Task: estimate the GGA-PBEsol result for tetragonal Hg1 Mg2 O3 [P4$_2$/mmc] (remark: doubtful).
Answer: directional harmonic mean hole mass ⟨1/m$_h$*⟩⁻¹ 1.059 m_0

Task: estimate the r2SCAN+D3(BJ)-ATM result for Mg4BrClI6 [Cm].
Answer: directional harmonic mean hole mass ⟨1/m$_h$*⟩⁻¹ 0.693 m_0, highest Γ-point phonon frequency of the simulation cell 278.3 cm⁻¹ and ΔH$_{mix}$ relative to Mg$_2$BrI$_3$ (Pm) and Mg$_2$ClI$_3$ (Pm) 0.004 meV per atom